Simulation summary

formula  case  theory  remark  ¹⁷O quadrupolar coupling constant C_Q [MHz]  η$_Q$
low-density a-InGaZnO$_4$ (ρ = 5.24 g/cm³)  O atom (bonded to 2 In, 1 Ga and 1 Zn; 2.58 Å from the defect) at interstitial H (charge -1; as H on metal; nearest metals In at 1.8 Å, In at 1.9 Å, Zn at 2.8 Å, Zn at 3.0 Å and Zn at 3.3 Å)  r2SCAN  such values missed their lab check; a learned potential made the glass; usually not the lowest form at this charge; includes a lasting rearrangement of the glass  1.30  0.58